Crystal & Space group & Case & Functional & Remark & Result & measured \\
\hline
BaRu2Ga9 & P6/mmm, no. 191 & - & DFT-r2SCAN & - & ρ 7.06 g/cc; energy above the convex hull of competing phases 65 meV per atom; cohesive energy (E_coh) 3.74 eV/atom; DOS at the Fermi level 0.34 per eV per atom & - \\
manganese diantimonide & I4/mcm, no. 140 & - & DFT-r2SCAN & - & V/N 22.4 Å^3/atom & - \\
(0001) Ru2Ir3B3 surface & P6_3/mmc, no. 194 & - & RPBE & - & adsorption energy of intact N2 (RPBE) -0.31 eV & - \\
Y12Si24N43 & Cmm2, no. 35 & - & DFT-r2SCAN & the magnetic order is undecided & largest atom-resolved magnetic moment 0.07 μB; saturation magnetisation μ_0M_s 0.01 T & - \\
Cu5Sc3In2O10 & P-1, no. 2 & - & DFT-HSE06 & - & computed bandgap 2.96 eV & - \\
Fe3Sn2Ge & P6/mmm, no. 191 & - & DFT-PBEsol & - & ρ 8.37 g/cc; DOS at the Fermi level 0.91 per eV per atom & - \\
CoAsTe & P2_13, no. 198 & - & r2SCAN+rVV10 & - & computed bandgap 0.58 eV & - \\
Zr3Si2As4 & P4/nmm, no. 129 & - & DFT-r2SCAN & - & formation energy -0.85 eV/atom & - \\
(0001) CsPa2P3 surface & P-3m1, no. 164 & terminated at a different atomic plane & DFT-r2SCAN & - & surface formation energy 0.77 J/m² & - \\
In2GaAlAs4 & R3m & - & r2SCAN+rVV10 & - & V/N 25.3 Å^3/atom & - \\
HfTa7O20 & P1, no. 1 & - & DFT-r2SCAN & - & rigidity modulus 67 GPa; elastic modulus (E) 172 GPa & - \\
(114) ordered Sn0.5Si0.5Se2 surface & I-4, no. 82 & - & r2SCAN+rVV10 & - & surface formation energy 0.59 J/m² & - \\
RaNiP2O7 & P21/c & - & r2SCAN+U & - & formation energy -2.58 eV/atom & - \\
Ti3Si2N6 & R-3m, no. 166 & - & DFT-r2SCAN & - & ρ 4.25 g/cc; energy above the convex hull of competing phases 73 meV per atom; cohesive energy (E_coh) 6.29 eV/atom; DOS at the Fermi level 0.22 per eV per atom & - \\
ordered Mg0.25Zn0.75Te & I-42m, no. 121 & - & the study of doping limits (r2SCAN+rVV10, against HSE06's band edges) & - & n-type Fermi-level pinning position below the conduction band edge 0.45 eV; lowest Fermi level attainable by p-type doping, referenced to the VBM -0.25 eV & - \\
AgCuZnGeO4 & I-4, no. 82 & - & r2SCAN+rVV10 & - & ρ 6.19 g/cc; cohesive energy (E_coh) 4.21 eV/atom; DOS at the Fermi level 0.088 per eV per atom & - \\
(10-12) ScHf2N3 surface & P-3m1, no. 164 & - & DFT-r2SCAN & on (10−12), O next to Sc, H to N and Sc & r2SCAN H2O* dissociation barrier 0.21 eV; transition-state (TS) energy for H2O splitting at the r2SCAN level -0.48 eV & - \\
cadmium hydroxychloride & R3m, no. 160 & gap: HSE06, wavelength: 589, thickness: 500 & an independent-particle absorption spectrum (r2SCAN+rVV10, shifted to HSE06's gap) & - & computed absorption onset relative to the band gap 0.58 eV; refractive index at 589 nm 1.86; refractive-index anisotropy at 589 nm 0.019 & - \\
Ag2Al & Cmcm, no. 63 & - & DFT-r2SCAN & - & net magnetization 0.00 μB per atom & - \\
BeNiAl4O8 & Cmc21 & (011) surface & r2SCAN+U & - & surface formation energy 1.93 J/m² & - \\
(010) TiNiCu2 surface & Pmmn, no. 59 & NSP calculation & DFT-r2SCAN & - & work function Φ 4.73 eV & - \\
Cd3SF4 & R-3m & - & DD-r2SCANH with spin-orbit coupling & - & computed bandgap 3.06 eV & - \\
KGa2AsS2 & P-4m2, no. 115 & - & r2SCAN+rVV10 & - & hydrogenic donor binding energy 35.6 meV; donor Bohr radius 19.8 angstrom; total (electronic + ionic) dielectric constant ε0 for screening of a point charge 10.2 & - \\
(100) ordered PtGe0.5Si0.5 surface & P2_1/c, no. 14 & - & DFT-r2SCAN & - & surface formation energy 0.75 J/m² & - \\
Cu3NbO6 & Ia-3, no. 206 & - & DFT-r2SCAN & - & incompressibility 180 GPa & - \\
BGO (bismuth germanate) & - & face: (2 1 1) & r2SCAN+rVV10 & - & area-averaged γ of the equilibrium crystal shape (ECS) 0.94 J/m²; flatness of the Wulff construction 1; elongation ratio of the Wulff shape 1; degree of sphericity of the equilibrium crystal habit 0.91; 5 nm particle formation energy -1.535 eV/atom; proportion of the equilibrium crystal habit covered by {211} faces 0.0 % & - \\
(010) indium(I) iodide surface & Cmcm, no. 63 & - & r2SCAN+rVV10 & - & surface formation energy 0.21 J/m² & - \\
MgAl2Te4 & Pna2_1, no. 33 & - & r2SCAN+rVV10 & - & incompressibility 29 GPa & - \\
cubic aluminum nitride & F-43m, no. 216 & - & DFT-HSE06 & - & computed bandgap 4.55 eV & band gap = 5.34 eV (zincblende) \\
(100) Li2SiSe3 surface & Cmc2_1, no. 36 & against: water & band alignment (HSE06, as a correction to r2SCAN+rVV10) & - & band-edge margin for hydrogen production at pH 7 with the HSE06 hybrid functional 1.10 eV; E(O₂/H₂O) − EV (HSE06, pH 7) 0.95 eV; lower of the HER and OER driving forces at pH 7 for the most stable facet (HSE06) 0.95 eV & - \\
Ir4Si3As2Te3 & P-1, no. 2 & - & r2SCAN+rVV10 & - & computed bandgap 0.70 eV & - \\
(013) RhIrSb surface & Pnma, no. 62 & - & DFT-r2SCAN & - & work function Φ 4.76 eV & - \\